DFT results

CaPdAlSi [Cmcm] was studied in anisotropic Eliashberg theory in PBEsol, where its superconducting temperature by anisotropic Eliashberg theory equals 0.9 K.

Within DFT-r2SCAN, K1 Se2 Tl1 [I$\bar{4}$2d] is found to have a net magnetic moment of 0.0 μB/atom.

Within DFT-PBE, I3 P1 Zn3 [R3m] is found to have a theoretical band gap of 1.5 eV.

Ba2 F2 Sb1 [I4/mmm] was studied in r2SCAN+rVV10, where its theoretical band gap equals 0.0 eV.

Within DFT-r2SCAN, Ba2 N2 S2 U1 [I4/mmm] is found to have a net magnetic moment of 0.0 μB/atom.

Within r2SCAN+rVV10, YAs2O4I [Amm2] is found to have a formation energy of -2.0 eV/atom.

Within DFT-HSE06, Ba$_2$NH (barium nitride hydride) [R$\bar{3}$m] is found to have a theoretical least direct gap of 2.25 eV, a density of 5.02 g/cm³ and an energy above competing phases of 6 meV/atom.

Fe8Al3B6 [Cmmm] was studied in DFT-r2SCAN, where its formation energy equals -0.2 eV/atom.